Computed values

1. Fe$_{2}$CoNi in Pmmm: DFT-PBEsol total magnetic moment per atom 1.8 Bohr magnetons per atom
2. EuGaAl$_{3}$ in I$\bar{4}$m2: DFT-PBEsol total magnetic moment per atom 1.4 Bohr magnetons per atom
3. MnCoO$_{3}$ in R$\bar{3}$: DFT (r2SCAN) total magnetic moment per atom 0.0 Bohr magnetons per atom; vs experiment: saturation moment per atom 0.144 μB (ilmenite, extrapolated to 0 K and infinite field)
4. CuMnSb in I$\bar{4}$m2, ε_[100] = -3%, uniaxial: DFT-PBE total magnetic moment per atom 0.0 Bohr magnetons per atom
5. BaSrMn2O6 in P4/mmm: rSCAN (remark: not the ground state) total magnetic moment per atom 0.6 Bohr magnetons per atom
6. HfVNbS$_{6}$ in P3m1, constrained to the HfZrNbS$_{6}$ lattice: DFT (LDA) total magnetic moment per atom 0.1 Bohr magnetons per atom
7. MnFePt$_{6}$ in P4/mmm: DFT (r2SCAN) total magnetic moment per atom 1.2 Bohr magnetons per atom
8. CdSn$_{3}$Cu$_{2}$O$_{6}$ in P4mm, (001) in-plane biaxial strain of -0.75%: PBE+D3(BJ) total magnetic moment per atom 0.0 Bohr magnetons per atom
9. RbFe$_{2}$O$_{6}$ in Fd$\bar{3}$m, constrained to the RbOs$_{2}$O$_{6}$ lattice: DFT-PBEsol total magnetic moment per atom 0.8 Bohr magnetons per atom
10. Sr2Co3O5 in C2/m: DFT (r2SCAN) total magnetic moment per atom 0.0 Bohr magnetons per atom
11. NiCuAl$_{2}$ in P4/mmm, constrained to the RuCuAl$_{2}$ lattice: DFT-PBEsol total magnetic moment per atom 0.0 Bohr magnetons per atom
12. Mn$_{4}$AuZn$_{3}$ in P4/mmm, +1% [100] uniaxial strain, lateral dimensions fixed: DFT-PBE total magnetic moment per atom 1.8 Bohr magnetons per atom
13. RbV$_{4}$O$_{8}$ in Cm: DFT (r2SCAN) total magnetic moment per atom 0.4 Bohr magnetons per atom
14. LuFe4Al8 in I4/mmm, at 4 GPa: DFT-PBE total magnetic moment per atom 0.4 Bohr magnetons per atom
15. AlCo$_{3}$ in P$\bar{6}$m2, constrained to the FeCo$_{3}$ lattice: WC total magnetic moment per atom 1.0 Bohr magnetons per atom
16. hexagonal Fe$_{2}$Ge: DFT (LDA) total magnetic moment per atom 1.1 Bohr magnetons per atom